Computed values

Within r²SCAN+rVV10, non-polar orthorhombic (Pbcn) HfO2 with Sr on 6.25% of the cation sites and compensating vacancies on 3.12% of the O sites, with the dopants filling adjacent cation planes in turn, normal to the polar phase's b axis (Hf₃₀Sr₂O₆₂ supercell, zero stress) is found to have an average Bader charge of Sr of 1.61 e, an average Bader charge of Hf of 2.72 e and an average Bader charge of O of -1.37 e. Sr-doped polar orthorhombic ZrO₂ (Pca2₁) with Sr on 3.12% of cation sites and charge-compensating vacancies on 1.56% of O sites (film orientation (111), 0% biaxial strain, Zr₃₁SrO₆₃ simulation cell, one quasi-random structure) was studied in r²SCAN+rVV10, where its average Bader charge of Sr equals 1.59 e, its average Bader charge of Zr equals 2.69 e and its average Bader charge of O equals -1.35 e. Within r²SCAN+rVV10, strontium-doped tetragonal ZrO₂ (space group P42/nmc) with Sr on 6.25% of its cation sites and compensating vacancies on 3.12% of its O sites (lattice-matched to the polar phase's (111) plane under 0% biaxial strain, own minimum-energy orientation, cation disorder from a single Zr₃₀Sr₂O₆₂ SQS) is found to have an average Bader charge of Sr of 1.59 e, an average Bader charge of Zr of 2.69 e and an average Bader charge of O of -1.35 e. Within r²SCAN+rVV10, antipolar orthorhombic (Pbca) HfO2 with Sr on 3.12% of the cation sites and compensating vacancies on 1.56% of the O sites (clamped to the polar phase's (111) plane at +1% biaxial strain, in its own lowest orientation, one quasi-random Hf31SrO63 cell) is found to have an average Bader charge of Sr of 1.60 e, an average Bader charge of Hf of 2.73 e and an average Bader charge of O of -1.37 e.